First-principles data

According to HSE06 with spin-orbit coupling where it matters, at 300 K, AgNO3 (silver nitrate) (R3m, #160) has a HSE06 electron DOS mass of 1.27 m_e.
At the r2SCAN meta-GGA level, K2Ti4O9 (potassium tetratitanate) (C2/m, #12) shows a bulk modulus of 78 GPa.
At the r2SCAN meta-GGA level, Ti2MoPb (Fm-3m, #225) shows a calculated band gap of 0.0 eV.
According to r2SCAN meta-GGA, the (0001) BaAl2Sb2O7 surface (R32, #155) (remark: may be polar) has a surface energy σ of 1.8 J/m^2.
According to r2SCAN meta-GGA, Tb3Al (Pm-3m, #221) (remark: 4f moments left out; the magnetic order is undecided) has a largest atomic magnetic moment of 0.17 Bohr magnetons, a magnetization of 0.08 T, an absolute spin polarisation at the Fermi level of 6 % and a lowest energy among non-FM spin configurations, referenced to FM of 2 meV per magnetic atom.
According to r2SCAN meta-GGA, Co7Pd24Pb (Pm-3m, #221) has a magnetic moment of 0.7 Bohr magnetons per atom.
According to r2SCAN+rVV10, Fe4AlGe (C2/m, #12) has a bulk modulus of 156 GPa.
As measured, Tl (P63/mmc) has a density of 11.85 g/cm³ (hcp, 298 K) and a cohesive energy of 182.2 kJ/mol (hcp, sublimation enthalpy at 298 K). According to r2SCAN+rVV10, Tl (P63/mmc) has a density of 11.69 g/cm3, an energy relative to the most stable decomposition products of -1 meV per atom, a cohesion energy of 2.35 eV per atom and an electronic DOS g(EF) of 0.39 per eV per atom.